## CCHC(O)CHCCHC adsorbed on Ru(0001)
rev-vdW-DF2 results
remark: this method missed its lab check
formation energy (against CH4(g), H2O(g) and H2(g)): 6.51 eV

## short-circuited RuO<sub>2</sub>(110)/P4mm-BaTiO<sub>3</sub>(001)/RuO<sub>2</sub>(110) heterostructure with O-terminated RuO<sub>2</sub> at both interfaces, 11 cation planes thick, ending in BaO, rutile RuO2 strained to fit the film, single domain
PBEsol on r²SCAN+rVV10 geometries results
remark: not checked against measurements; an interface reacted; sensitive to spin
out-of-plane electric field in the film (negative if it opposes the polarization): -0.3 MV/cm

## HfO<sub>2</sub> in space group Pca2₁ (No. 29), clamped to the polar phase's (011) plane at 0% biaxial strain, in its own lowest orientation
r²SCAN+rVV10 results
remark: not checked against measurements
shortest edge of the pseudocubic cell: 5.018 Å
middle edge of the pseudocubic cell: 5.044 Å
longest edge of the pseudocubic cell: 5.231 Å

## gallium-doped Hf<sub>0.5</sub>Zr<sub>0.5</sub>O<sub>2</sub> in the polar Pca2_1 phase, Ga on 6.25% of cation sites with compensating V_O on 1.56% of O sites, (111) film at +1% biaxial strain, one quasi-random Hf15Zr15Ga2O63 cell, single domain, axis 1 the long one and 3 along the polarization as counted from fluorite
r²SCAN+rVV10 results
remark: not checked against measurements
elastic constant C44: 75 GPa
elastic constant C55: 65 GPa
elastic constant C66: 103 GPa

## Si(100)-(2×1), with one Cl on each dimer atom, N atom (bonded to 3 C; one of 2 alike) of intact adsorbed 1,3-dimethylimidazol-2-ylidene, coverage 0.85 per nm²
PBEsol ΔSCF on r²SCAN+rVV10 geometries results
remark: a bond of the surface opens; less sure, as electrons probably drifted into a level that the hole pulls down
core-level N 1s binding energy (from the vacuum level of the adsorbate-free surface, calibrated to one measured line): 406.78 eV

## fluorinated anatase TiO<sub>2</sub>(101), with 10.3 F per nm², ligand transfer F* + TiCl4 → Cl* + TiFCl3, which hands Cl to a top Ti atom (originally bonded to 4 O and 2 F), 1.16 nm² cell
r²SCAN+rVV10 results
remark: not checked against measurements
adsorption energy before reaction (negative if bound): -0.39 eV
reaction energy (from the separated reactants to the separated products): 0.00 eV
reaction energy (from the separated reactants to the adsorbed products, before desorption): -0.43 eV
desorption energy of the gaseous product: 0.42 eV

## hydroxylated monoclinic ZrO2(001), with 7.5 bridging OH per nm², reaction O-H* + O-HfCl3* → (O)2HfCl2* + HCl (later ligand exchange; following O-H* + HfCl4 → O-HfCl3* + HCl; the grafted Hf is bonded to two O and one OH of the surface), 1.07 nm² cell
r²SCAN+rVV10 results
zero-point correction to the reaction energy (to the separated products): -0.13 eV

## P at a Cu site of the [001] Σ5 (310) symmetric tilt grain boundary in θ-CuAl<sub>2</sub>, one solute atom per 0.91 nm²
DFT (PBEsol) results
remark: not checked against measurements; the solute relaxes over 1 Å off that site
segregation energy from a substitutional site in bulk CuAl2 (negative if bound) (most stable site): -0.33 eV